At the r²SCAN-D4//ωB97X-D3(BJ) level, the gas-phase dissociative ionization e⁻ + HOCO → C(OH)⁺ + O + 2 e⁻ (parent molecule: hydroxyformyl radical) (remark: not checked against measurements) shows a thermochemical reaction threshold ΔE(0 K) of 15.02 eV.

At the ωB97M-V//ωB97X-D3(BJ) level, the gas-phase electron-impact dissociative ionization BH(NH₂) + e⁻ → H⁺ + B(NH₂) + 2e⁻ (remark: not checked against measurements) shows a thermochemical reaction threshold ΔE(0 K) of 16.30 eV.

According to PBE0-D3(BJ)//ωB97X-D3(BJ), the gas-phase electron-impact dissociative ionization ZnHCl + e⁻ → H⁺ + ZnCl + 2e⁻ (remark: not checked against measurements) has a thermochemical reaction threshold ΔE(0 K) of 16.88 eV.

At the r²SCAN-D4//ωB97X-D3(BJ) level, the gas-phase ion-pair formation e⁻ + Te(NHMe)2 → Te(NHMe)⁻ + NHMe⁺ (rearranged) + e⁻ (remark: not checked against measurements) shows a thermochemical reaction threshold ΔE(0 K) of 6.50 eV.

At the PBE0-D3(BJ)//ωB97X-D3(BJ) level, the gas-phase electron–GaCl₃(CO) collision process yielding the GaCl₂(CO)⁺ fragment ion, a neutral Cl atom and 2 free electrons (remark: not checked against measurements) shows a thermochemical reaction threshold ΔE(0 K) of 11.70 eV.

At the B2GP-PLYP-D3(BJ)//ωB97X-D3(BJ) level, the gas-phase electron-impact dissociative ionization SiHFCl₂ + e⁻ → Cl⁺ + SiHFCl + 2e⁻ (remark: not checked against measurements) shows a thermochemical reaction threshold ΔE(0 K) of 17.68 eV.

According to CCSD(T)//ωB97X-D3(BJ), the gas-phase dissociative ionization e⁻ + GaF3 → GaF2⁺ + F + 2 e⁻ (remark: not checked against measurements) has a thermochemical reaction threshold ΔE(0 K) of 14.48 eV.

At the r²SCAN-D4//ωB97X-D3(BJ) level, the gas-phase dissociative ionization e⁻ + AlCl2(NHMe) → AlCl2⁺ + NHMe + 2 e⁻ (remark: not checked against measurements) shows a thermochemical reaction threshold ΔE(0 K) of 11.93 eV.

At the r²SCAN-D4//ωB97X-D3(BJ) level, dissociative electron attachment to gas-phase VOBr₃ yielding VBr₃⁻ + O (remark: not checked against measurements) shows a thermochemical reaction threshold ΔE(0 K) of 3.32 eV.

According to CCSD(T)//ωB97X-D3(BJ), the gas-phase electron-impact dissociative ionization GeCl₂I + e⁻ → Cl⁺ + GeClI + 2e⁻ (remark: not checked against measurements) has a thermochemical reaction threshold ΔE(0 K) of 14.95 eV.

According to B2GP-PLYP-D3(BJ)//ωB97X-D3(BJ), the gas-phase ion-pair formation e⁻ + TiCl3(NCO) → TiCl3⁺ + NCO⁻ + e⁻ (remark: not checked against measurements) has a thermochemical reaction threshold ΔE(0 K) of 9.47 eV.

According to PBE0-D3(BJ)//ωB97X-D3(BJ), the gas-phase electron-impact dissociative ionization ZrF₃Cl + e⁻ → F⁺ + ZrF₂Cl + 2e⁻ (remark: not checked against measurements) has a thermochemical reaction threshold ΔE(0 K) of 23.93 eV.

At the PBE0-D3(BJ)//ωB97X-D3(BJ) level, the gas-phase dissociative ionization e⁻ + SiMe(OSiH3) → Si(OSiH3)⁺ + CH3 + 2 e⁻ (remark: not checked against measurements) shows a thermochemical reaction threshold ΔE(0 K) of 9.44 eV.

According to ωB97M-V//ωB97X-D3(BJ), the gas-phase ion-pair formation e⁻ + HfCp(OH)3 → Hf(OH)3⁺ + Cp⁻ + e⁻ (remark: not checked against measurements) has a thermochemical reaction threshold ΔE(0 K) of 8.78 eV.

At the ωB97M-V//ωB97X-D3(BJ) level, the gas-phase dissociative electron attachment e⁻ + SiOClBr → SiClBr⁻ + O (remark: not checked against measurements) shows a thermochemical reaction threshold ΔE(0 K) of 4.13 eV.

At the CCSD(T)//ωB97X-D3(BJ) level, dissociative electron attachment to gas-phase CH₂=NH forming H₂CN⁻ + H (parent molecule: methanimine) (remark: not checked against measurements) shows a thermochemical reaction threshold ΔE(0 K) of 3.22 eV.

At the r²SCAN-D4//ωB97X-D3(BJ) level, the gas-phase ion-pair dissociation e⁻ + GaClBr₂ → GaClBr⁺ + Br⁻ + e⁻ (remark: not checked against measurements) shows a thermochemical reaction threshold ΔE(0 K) of 8.27 eV.

According to r²SCAN-D4//ωB97X-D3(BJ), dissociative electron attachment to gas-phase RuCl₂Br yielding RuClBr⁻ + Cl (remark: not checked against measurements) has a thermochemical reaction threshold ΔE(0 K) of 0.35 eV.

According to B2GP-PLYP-D3(BJ)//ωB97X-D3(BJ), the gas-phase dissociative electron attachment e⁻ + SiCl3(NHMe) → SiCl3 + NHMe⁻ (remark: not checked against measurements) has a thermochemical reaction threshold ΔE(0 K) of 4.05 eV.

At the ωB97M-V//ωB97X-D3(BJ) level, the gas-phase dissociative ionization e⁻ + GeMe(SiH3) → GeMe + SiH3⁺ + 2 e⁻ (remark: not checked against measurements) shows a thermochemical reaction threshold ΔE(0 K) of 10.37 eV.

At the CCSD(T)//ωB97X-D3(BJ) level, the Zr(OH)⁺ + OH⁻ channel in the electron-impact ion-pair dissociation of gas-phase Zr(OH)₂ (remark: not checked against measurements; a ground state's spin is unsure) shows a thermochemical reaction threshold ΔE(0 K) of 9.89 eV.

At the B2GP-PLYP-D3(BJ)//ωB97X-D3(BJ) level, the gas-phase ion-pair dissociation e⁻ + CrOF → CrO⁺ + F⁻ + e⁻ (remark: not checked against measurements; spin-contaminated) shows a thermochemical reaction threshold ΔE(0 K) of 10.60 eV.

At the CCSD(T)//ωB97X-D3(BJ) level, the gas-phase dissociative ionization e⁻ + MoO(NMe2) → Mo(NMe2)⁺ + O + 2 e⁻ (remark: not checked against measurements; some of this molecule's thresholds have a large triples correction) shows a thermochemical reaction threshold ΔE(0 K) of 12.90 eV.

At the r²SCAN-D4//ωB97X-D3(BJ) level, the gas-phase dissociative ionization e⁻ + ZrF4(NCMe) → ZrF4 + MeCN⁺ + 2 e⁻ (NCMe: acetonitrile) (remark: not checked against measurements) shows a thermochemical reaction threshold ΔE(0 K) of 12.43 eV.

At the PBE0-D3(BJ)//ωB97X-D3(BJ) level, the reaction CF₃CH₂CF₃(g) + e⁻ → CF₃CHCF₃⁺(g, rearranged) + H⁻(g) + e⁻ (parent molecule: 1,1,1,3,3,3-hexafluoropropane) (remark: not checked against measurements) shows a thermochemical reaction threshold ΔE(0 K) of 13.08 eV.

According to PBE0-D3(BJ)//ωB97X-D3(BJ), neutral loss of CF₃ on electron ionization of gaseous Si(CF₃)F (products: SiF⁺ + CF₃ + 2 e⁻) (remark: not checked against measurements) has a thermochemical reaction threshold ΔE(0 K) of 10.34 eV.

At the ωB97M-V//ωB97X-D3(BJ) level, neutral loss of HOCO on electron ionization of gaseous CF₃COOH (products: CF₃⁺ + HOCO + 2 e⁻) (parent molecule: trifluoroacetic acid) shows a thermochemical reaction threshold ΔE(0 K) of 12.84 eV.

According to CCSD(T)//ωB97X-D3(BJ), dissociative electron attachment to gas-phase TiOCl yielding TiCl⁻ + O (remark: not checked against measurements; some of this molecule's thresholds have a large triples correction) has a thermochemical reaction threshold ΔE(0 K) of 5.93 eV.

According to B2GP-PLYP-D3(BJ)//ωB97X-D3(BJ), the gas-phase ion-pair formation e⁻ + RuCpEt → RuCp⁺ + C2H5⁻ + e⁻ (remark: not checked against measurements) has a thermochemical reaction threshold ΔE(0 K) of 9.14 eV.

At the ωB97M-V//ωB97X-D3(BJ) level, the gas-phase dissociative ionization e⁻ + InMe2(vinyl) → InMe(vinyl) + CH3⁺ + 2 e⁻ (remark: not checked against measurements) shows a thermochemical reaction threshold ΔE(0 K) of 12.49 eV.

According to PBE0-D3(BJ)//ωB97X-D3(BJ), the gas-phase ion-pair formation e⁻ + acnac → CH3C(O)CHC(CH3)N⁺ (rearranged) + CH3⁻ + e⁻ (parent molecule: the neutral radical of the 4-methylamino-3-penten-2-onato ligand) (remark: not checked against measurements) has a thermochemical reaction threshold ΔE(0 K) of 8.77 eV.

According to PBE0-D3(BJ)//ωB97X-D3(BJ), electron-attachment-induced OH loss from gas-phase Sc(OH)₃ giving Sc(OH)₂⁻ (remark: not checked against measurements) has a thermochemical reaction threshold ΔE(0 K) of 4.71 eV.